Computed values

With r²SCAN, we obtain for TiNbCN (No. 2) a unit-cell parameter a of 3.085 Å, a unit-cell parameter b of 5.345 Å and a length of lattice vector c of 5.373 Å.
Experiment gives MgTe (F-43m) a = 6.42 Å (zincblende). Calculations on zinc-blende MgTe with LDA yield a unit-cell parameter a of 6.382 Å.
Calculations on copper substituting for zinc (Cu_{Zn}) in zinc indium sulfide ZnIn2S4 (No. 141) (1 out of 4) with PBEsol yield a unit-cell parameter a of 7.443 Å, a length of lattice vector c of 10.60 Å, an average distance from the dopant site to its 4 nearest neighbors of 2.303 Å and a volume change per atom of -0.942 %.
With PBEsol, we obtain for mercury substituting for indium (Hg_{In}) (site 2 of 3) in thallium indium nitride TlIn3N4 (No. 156) (1 out of 12) a unit-cell parameter a of 3.570 Å, a length of lattice vector c of 11.63 Å, an average distance from the dopant site to its 4 nearest neighbors of 2.273 Å and a volume change per atom of 0.604 %.
Calculations on silicon substituting for indium (Si_{In}) in indium antimonide InSb (No. 156) (1 out of 18) with PBE yield a unit-cell parameter a of 4.686 Å, a length of lattice vector c of 7.621 Å, an average distance from the dopant site to its 4 nearest neighbors of 2.682 Å and a volume change per atom of -0.945 %.
With PBE+D3(BJ), we obtain for TiSSe (No. 156) a unit-cell parameter a of 3.421 Å, a length of lattice vector c of 17.12 Å, a crystal density of 4.562 g/cm^3, a nearest-neighbor distance averaged over all atoms of 2.451 Å and a mean interlayer spacing ⟨d⟩ of 5.707 Å.
Calculations on Al3PAs2 (P3m1) with r²SCAN yield a unit-cell parameter a of 3.967 Å and a length of lattice vector c of 9.718 Å.
With PBEsol, we obtain for chlorine substituting for oxygen (Cl_{O}) (site 2 of 3) in barium zirconium oxide Ba3Zr2O7 (No. 139) (dopant: Cl, 14.3%) a unit-cell parameter a of 4.201 Å, a length of lattice vector c of 23.36 Å, an average distance from the dopant site to its 2 nearest neighbors of 2.654 Å and a volume change per atom of 8.947 %.
Calculations on CoPd (P63/mmc) with PBEsol yield a unit-cell parameter a of 2.652 Å, a length of lattice vector c of 8.430 Å, a crystal density of 10.70 g/cm^3, a nearest-neighbor distance averaged over all atoms of 2.605 Å and a minimum interatomic distance of 2.605 Å.
With PBEsol, we obtain for nitrogen substituting for oxygen (N_{O}) (site 6 of 6) in ordered W0.75Mo0.25O3 (No. 75) (1 out of 24) a unit-cell parameter a of 5.233 Å, a length of lattice vector c of 7.933 Å, a mean separation between the doped site and its nearest neighbour (NN) of 1.795 Å and a volume change per atom of 0.592 %.
Calculations on a two-dimensional (2D) nanosheet of ordered In0.5Ga0.5Se with PBEsol yield a unit-cell parameter a of 3.861 Å and a thickness between the outermost atoms of 5.094 Å.
With PBE, we obtain for zirconium substituting for tantalum (Zr_{Ta}) in tantalum oxide Ta2O5 (No. 65) (1 out of 8) a unit-cell parameter a of 3.893 Å, a unit-cell parameter b of 13.23 Å, a length of lattice vector c of 3.909 Å, an average distance from the dopant site to its 6 nearest neighbors of 2.100 Å and a volume change per atom of 1.632 %.
With PBE, we obtain for VWCN (No. 160) a unit-cell parameter a of 3.037 Å, a length of lattice vector c of 14.91 Å, a crystal density of 10.91 g/cm^3, a nearest-neighbor distance averaged over all atoms of 2.072 Å and a minimum interatomic distance of 1.982 Å.
Calculations on yttrium substituting for barium (Y_{Ba}) in BaTi2As2O (No. 123) (1 out of 4) with PBE yield a unit-cell parameter a of 4.035 Å, a length of lattice vector c of 7.146 Å, an average distance from the dopant site to its 22 nearest neighbors of 3.781 Å and a volume change per atom of -4.436 %.
With PBEsol, we obtain for the indium gallium aluminum phosphide InGa2Al3P6 (No. 8) a unit-cell parameter a of 14.51 Å, a unit-cell parameter b of 3.899 Å and a length of lattice vector c of 9.294 Å.
Calculations on SbNiO3 (No. 146) with r²SCAN yield a unit-cell parameter a of 5.279 Å and a length of lattice vector c of 14.48 Å.
With PBE, we obtain for ordered Ba0.5Sr0.5Mg (No. 8) a unit-cell parameter a of 13.39 Å, a unit-cell parameter b of 4.068 Å, a length of lattice vector c of 6.201 Å, a crystal density of 2.912 g/cm^3, a nearest-neighbor distance averaged over all atoms of 3.438 Å and a ∠(a, c) of the conventional cell of 112.5 °.
With PBE, we obtain for tin substituting for phosphorus (Sn_{P}) (next to 4 Ga) in ordered In0.4Ga0.6P (No. 8) (1 out of 15) a unit-cell parameter a of 7.035 Å, a unit-cell parameter b of 20.31 Å, a length of lattice vector c of 4.048 Å, an average distance from the dopant site to its 4 nearest neighbors of 2.613 Å and a volume change per atom of 2.593 %.
Calculations on magnesium substituting for aluminum (Mg_{Al}) (site 3 of 5) in GaAl5P4Sb2 (No. 8) (dopant: Mg, 10%) with r²SCAN yield a unit-cell parameter a of 21.27 Å, a unit-cell parameter b of 3.910 Å, a length of lattice vector c of 6.717 Å, an average distance from the dopant site to its 4 nearest neighbors of 2.619 Å and a volume change per atom of 0.336 %.
With PBE+D3(BJ), we obtain for the tin niobium vanadium sulfide SnNbVS6 (No. 8) a unit-cell parameter a of 12.76 Å, a unit-cell parameter b of 3.406 Å and a length of lattice vector c of 8.215 Å.
With r²SCAN, we obtain for boron substituting for carbon (B_{C}) in tetragonal LaC2 (1 out of 16) a unit-cell parameter a of 3.962 Å, a length of lattice vector c of 6.617 Å, a mean separation between the doped site and its nearest neighbour (NN) of 1.400 Å and a volume change per atom of 1.386 %.
Calculations on TiSi3O8 (No. 65) with PBEsol yield a unit-cell parameter a of 6.028 Å, a unit-cell parameter b of 6.124 Å and a length of lattice vector c of 5.513 Å.
Calculations on cadmium substituting for aluminum (Cd_{Al}) (next to 2 Ir and 6 Rh) in intermetallic IrRh2Al3 (No. 12) (1 out of 12) with LDA yield a unit-cell parameter a of 4.217 Å, a unit-cell parameter b of 12.64 Å, a length of lattice vector c of 2.980 Å, an average distance from the dopant site to its 8 nearest neighbors of 2.660 Å and a volume change per atom of 1.880 %.
Calculations on Mg2Ag (I4/mmm) with PBEsol yield a unit-cell parameter a of 3.322 Å, a length of lattice vector c of 10.38 Å, a crystal density of 4.533 g/cm^3, a nearest-neighbor distance averaged over all atoms of 2.826 Å and a minimum interatomic distance of 2.826 Å.